Computed values

formula; space group; method; remark; formation energy [eV per atom]
rhombohedral BaPtO2; R-3m; MACE-MPA-0 (machine-learned potential); doubtful: it relaxed to a cell whose proportions differ from the given one's by over 8%; -1.6
monoclinic TaPtS2Se2; C2/m; rVV10; -; -0.5
hexagonal NbWS4; P-6m2; r²SCAN+rVV10; -; -1.1
cubic Ru2FeV; Fm-3m; r2SCAN; doubtful: it includes the strain energy of another functional's geometry; -0.2
cubic ordered NiIn1.25Ga0.75; P-43m; r2SCAN; -; -0.2
Sm2Cr2Pt7Al16; Immm; PBE; -; -0.7
AgCuAl2S4; I-4; PBE; -; -0.8
Hf2VCN2; P3m1; TPSS; doubtful: it includes the strain energy of another functional's geometry; -1.4